Computed values

monolayer H-terminated Si(111) (one H per top Si atom) after uptake of a further 1.7 H atoms per nm², periodic surface cell, 1.15 nm² in area
functional: RPBE//r²SCAN+rVV10
remark: a rebuilt layer, which a real surface needn't reach; r2SCAN+rVV10 missed its lab check on level shifts
E_vac(modified) − E_vac(unmodified), each relative to the potential deep in the slab: 0.13 eV

the aqueous cleavage of the Si-N bond of Si(NH2)2F-NHSiH3 (a cluster model of silicon nitride) by H2O2 (keeping its O-O bond), 3 further explicit waters, etchant at 1 mol/L, associative path
functional: ωB97M-V/SMD//B3LYP-D4
remark: this method missed its lab check
Gibbs energy of the fifth transition state relative to the separated reactants (Si-O forms, 25 °C): 31.4 kJ/mol
free-energy difference at 25 °C (fifth intermediate, an adduct, minus separated reactants): -33.3 kJ/mol
ΔG(INT6) vs. separated reactants (adduct, 25 °C): -6.8 kJ/mol
Gibbs energy of the seventh transition state relative to the separated reactants (H transfer, 25 °C): 8.2 kJ/mol
ΔG(INT7) vs. separated reactants (adduct, 25 °C): -6.4 kJ/mol
Gibbs energy of the eighth transition state relative to the separated reactants (Si-N breaks, 25 °C): 9.1 kJ/mol